First-principles data

rev-vdW-DF2 predicts that Si-terminated NbSi2(10-12) with 13.7 Si per nm² preadsorbed plus adsorbed atomic H (in-plane cell area 1.53 nm²) (remark: the layer has a lower arrangement that the search missed) has a shortest bond from adsorbate H to surface Si of 1.51 Å.